Simulation summary

With PBEsol, we obtain for B-doped wurtzite GaN with B on 8.33% of cation sites ((0001) film at -2% biaxial strain, one quasi-random Ga44B4N48 cell) (remark: the same calculation in r2SCAN+rVV10 missed its lab check) an ε_xx^∞ (x ⊥ c) of 5.65 and an ε_zz^∞ (z ∥ c) of 6.04.
Calculations on Zn0.67Mg0.33O (wurtzite), Y content 8.33% of cation sites, compensating cation vacancies 4.17% of cation sites (stress-free, one quasi-random Zn26Mg16Y4O48 cell) with r2SCAN (remark: the same calculation in r2SCAN+rVV10 missed its lab check) yield an ε_xx^∞ (x ⊥ c) of 3.58 and an ε_zz^∞ (z ∥ c) of 3.66.
With r2SCAN+rVV10, we obtain for wurtzite Al0.75Sc0.25N:O with 6.25% anion-site substitution and 2.08% of cation sites vacant for charge compensation ((0001) film at -1% biaxial strain, one quasi-random Al35Sc12N45O3 cell) (remark: this method missed its lab check) an ε_xx^∞ (x ⊥ c) of 4.65 and an ε_zz^∞ (z ∥ c) of 4.81.
With r2SCAN, we obtain for wurtzite AlN with Zn on 33.3% of the cation sites and Ta on 16.7% of the cation sites (stress-free, one quasi-random Al24Zn16Ta8N48 cell) (remark: the same calculation in r2SCAN+rVV10 missed its lab check) an ε_xx^∞ (x ⊥ c) of 5.54 and an ε_zz^∞ (z ∥ c) of 5.98.
Calculations on wurtzite Zn0.67Mg0.33O with uncompensated vacancies on 2.08% of the O sites (stress-free, one quasi-random Zn32Mg16O47 cell) with HSE06 (remark: the same calculation in r2SCAN+rVV10 missed its lab check) yield an ε_xx^∞ (x ⊥ c) of 3.47 and an ε_zz^∞ (z ∥ c) of 3.52.
Calculations on wurtzite-type GaN with calcium substituted on 8.33% and tin on 8.33% of the cation sites (stress-free, one quasi-random Ga40Ca4Sn4N48 cell) with LDA (remark: the same calculation in r2SCAN+rVV10 missed its lab check) yield an ε_xx^∞ (x ⊥ c) of 6.07 and an ε_zz^∞ (z ∥ c) of 6.25.
With r2SCAN, we obtain for wurtzite AlN with Be on 16.7% of the cation sites and Si on 16.7% of the cation sites (stress-free, one quasi-random Al32Be8Si8N48 cell) (remark: the same calculation in r2SCAN+rVV10 missed its lab check) an ε_xx^∞ (x ⊥ c) of 4.26 and an ε_zz^∞ (z ∥ c) of 4.44.
Calculations on Gd-doped wurtzite Al0.75Sc0.25N with Gd on 8.33% of cation sites (stress-free, one quasi-random Al32Sc12Gd4N48 cell) with PBEsol (remark: the same calculation in r2SCAN+rVV10 missed its lab check) yield an ε_xx^∞ (x ⊥ c) of 5.56 and an ε_zz^∞ (z ∥ c) of 5.80.
With r2SCAN, we obtain for Y-doped wurtzite AlN with Y on 8.33% of cation sites ((0001) film at +2% biaxial strain, one quasi-random Al44Y4N48 cell) (remark: the same calculation in r2SCAN+rVV10 missed its lab check) an ε_xx^∞ (x ⊥ c) of 4.49 and an ε_zz^∞ (z ∥ c) of 4.63.
With r2SCAN, we obtain for wurtzite Al0.67Sc0.33N with Mg on 4.17% of the cation sites and O on 4.17% of the anion sites (stress-free, one quasi-random Al30Sc16Mg2N46O2 cell) (remark: the same calculation in r2SCAN+rVV10 missed its lab check) an ε_xx^∞ (x ⊥ c) of 4.89 and an ε_zz^∞ (z ∥ c) of 5.13.
With r2SCAN, we obtain for wurtzite-type GaN with magnesium substituted on 8.33% and silicon on 8.33% of the cation sites (stress-free, one quasi-random Ga40Mg4Si4N48 cell) (remark: the same calculation in r2SCAN+rVV10 missed its lab check) an ε_xx^∞ (x ⊥ c) of 5.20 and an ε_zz^∞ (z ∥ c) of 5.36.
Calculations on wurtzite Al0.67Sc0.33N with Ca on 12.5% of the cation sites and compensating vacancies on 4.17% of the N sites (stress-free, one quasi-random Al26Sc16Ca6N46 cell) with HSE06 (remark: the same calculation in r2SCAN+rVV10 missed its lab check) yield an ε_xx^∞ (x ⊥ c) of 4.88 and an ε_zz^∞ (z ∥ c) of 5.14.
Calculations on Ga-doped wurtzite Al0.67Sc0.33N with Ga on 16.7% of cation sites (stress-free, one quasi-random Al24Sc16Ga8N48 cell) with r2SCAN+rVV10 (remark: this method missed its lab check) yield an ε_xx^∞ (x ⊥ c) of 5.16 and an ε_zz^∞ (z ∥ c) of 5.39.
With r2SCAN+rVV10, we obtain for wurtzite AlN with Ca on 16.7% of the cation sites and Ti on 16.7% of the cation sites (stress-free, one quasi-random Al32Ca8Ti8N48 cell) (remark: this method missed its lab check) an ε_xx^∞ (x ⊥ c) of 5.17 and an ε_zz^∞ (z ∥ c) of 5.36.
Calculations on Mg-doped wurtzite ZnO with Mg on 66.7% of cation sites ((0001) film at 0% biaxial strain, one quasi-random Mg32Zn16O48 cell) with r2SCAN (remark: the same calculation in r2SCAN+rVV10 missed its lab check) yield an ε_xx^∞ (x ⊥ c) of 3.16 and an ε_zz^∞ (z ∥ c) of 3.23.
With PBEsol, we obtain for wurtzite-type ZnO with sodium substituted on 8.33% and gallium on 8.33% of the cation sites (stress-free, one quasi-random Zn40Na4Ga4O48 cell) (remark: the same calculation in r2SCAN+rVV10 missed its lab check; the gap is narrow, which makes responses unsure) an ε_xx^∞ (x ⊥ c) of 5.10 and an ε_zz^∞ (z ∥ c) of 5.08.
Calculations on wurtzite-type GaN with lithium substituted on 12.5% and phosphorus on 12.5% of the cation sites (stress-free, one quasi-random Ga36Li6P6N48 cell) with HSE06 (remark: the same calculation in r2SCAN+rVV10 missed its lab check) yield an ε_xx^∞ (x ⊥ c) of 4.94 and an ε_zz^∞ (z ∥ c) of 5.09.
Calculations on Ga-doped wurtzite Al0.75Sc0.25N with Ga on 16.7% of cation sites (stress-free, one quasi-random Al28Sc12Ga8N48 cell) with LDA (remark: the same calculation in r2SCAN+rVV10 missed its lab check) yield an ε_xx^∞ (x ⊥ c) of 5.33 and an ε_zz^∞ (z ∥ c) of 5.58.
Calculations on w-AlN with Zn at 18.8% of the metal sites and charge-balancing vacancies at 6.25% of the N sites (stress-free, one quasi-random Al39Zn9N45 cell) with LDA (remark: the same calculation in r2SCAN+rVV10 missed its lab check) yield an ε_xx^∞ (x ⊥ c) of 4.85 and an ε_zz^∞ (z ∥ c) of 5.23.
Calculations on wurtzite AlN with Sc on 27.1% of the cation sites (stress-free, one quasi-random Al35Sc13N48 cell) with LDA (remark: the same calculation in r2SCAN+rVV10 missed its lab check) yield an ε_xx^∞ (x ⊥ c) of 5.20 and an ε_zz^∞ (z ∥ c) of 5.46.
With r2SCAN+rVV10, we obtain for Dy-doped wurtzite GaN with Dy on 33.3% of cation sites (stress-free, one quasi-random Ga32Dy16N48 cell) (remark: this method missed its lab check) an ε_xx^∞ (x ⊥ c) of 6.10 and an ε_zz^∞ (z ∥ c) of 6.15.
With r2SCAN, we obtain for Lu-doped wurtzite AlN with Lu on 41.7% of cation sites (stress-free, one quasi-random Al28Lu20N48 cell) (remark: the same calculation in r2SCAN+rVV10 missed its lab check) an ε_xx^∞ (x ⊥ c) of 5.15 and an ε_zz^∞ (z ∥ c) of 5.33.
With r2SCAN, we obtain for wurtzite-type AlN with calcium substituted on 8.33% and titanium on 8.33% of the cation sites ((0001) film at -2% biaxial strain, one quasi-random Al40Ca4Ti4N48 cell) (remark: the same calculation in r2SCAN+rVV10 missed its lab check) an ε_xx^∞ (x ⊥ c) of 4.67 and an ε_zz^∞ (z ∥ c) of 4.97.
Calculations on wurtzite-type AlN with zinc substituted on 6.25% and molybdenum on 2.08% of the cation sites (stress-free, one quasi-random Al44Zn3MoN48 cell) with r2SCAN+rVV10 (remark: this method missed its lab check) yield an ε_xx^∞ (x ⊥ c) of 4.52 and an ε_zz^∞ (z ∥ c) of 4.85.
With r2SCAN, we obtain for Al0.75Sc0.25N (wurtzite), Si content 6.25% of cation sites, compensating cation vacancies 2.08% of cation sites ((0001) film at +1% biaxial strain, one quasi-random Al32Sc12Si3N48 cell) (remark: the same calculation in r2SCAN+rVV10 missed its lab check) an ε_xx^∞ (x ⊥ c) of 4.80 and an ε_zz^∞ (z ∥ c) of 5.01.
Calculations on wurtzite GaN:O with 6.25% anion-site substitution and 2.08% of cation sites vacant for charge compensation (stress-free, Ga47N45O3 cell) with r2SCAN (remark: the same calculation in r2SCAN+rVV10 missed its lab check) yield an ε_xx^∞ (x ⊥ c) of 5.24 and an ε_zz^∞ (z ∥ c) of 5.38.
With LDA, we obtain for wurtzite-type AlN with calcium substituted on 16.7% and hafnium on 16.7% of the cation sites ((0001) film at -2% biaxial strain, one quasi-random Al32Ca8Hf8N48 cell) (remark: the same calculation in r2SCAN+rVV10 missed its lab check) an ε_xx^∞ (x ⊥ c) of 5.38 and an ε_zz^∞ (z ∥ c) of 5.57.
With HSE06, we obtain for Lu-doped wurtzite Al0.67Sc0.33N with Lu on 2.08% of cation sites (stress-free, one quasi-random Al31Sc16LuN48 cell) (remark: the same calculation in r2SCAN+rVV10 missed its lab check) an ε_xx^∞ (x ⊥ c) of 4.78 and an ε_zz^∞ (z ∥ c) of 4.99.
With r2SCAN, we obtain for wurtzite-type AlN with magnesium substituted on 8.33% and titanium on 8.33% of the cation sites ((0001) film at +3% biaxial strain, one quasi-random Al40Mg4Ti4N48 cell) (remark: the same calculation in r2SCAN+rVV10 missed its lab check) an ε_xx^∞ (x ⊥ c) of 4.66 and an ε_zz^∞ (z ∥ c) of 4.96.
With PBEsol, we obtain for wurtzite-type AlN with zinc substituted on 8.33% and hafnium on 8.33% of the cation sites ((0001) film at +1% biaxial strain, one quasi-random Al40Zn4Hf4N48 cell) (remark: the same calculation in r2SCAN+rVV10 missed its lab check) an ε_xx^∞ (x ⊥ c) of 5.04 and an ε_zz^∞ (z ∥ c) of 5.37.
Calculations on B-doped wurtzite Al0.67Sc0.33N with B on 2.08% of cation sites (stress-free, one quasi-random Al31Sc16BN48 cell) with r2SCAN+rVV10 (remark: this method missed its lab check) yield an ε_xx^∞ (x ⊥ c) of 5.00 and an ε_zz^∞ (z ∥ c) of 5.26.
Calculations on wurtzite-type ZnO with lithium substituted on 8.33% and scandium on 8.33% of the cation sites (stress-free, one quasi-random Zn40Li4Sc4O48 cell) with PBEsol (remark: the same calculation in r2SCAN+rVV10 missed its lab check) yield an ε_xx^∞ (x ⊥ c) of 4.65 and an ε_zz^∞ (z ∥ c) of 4.71.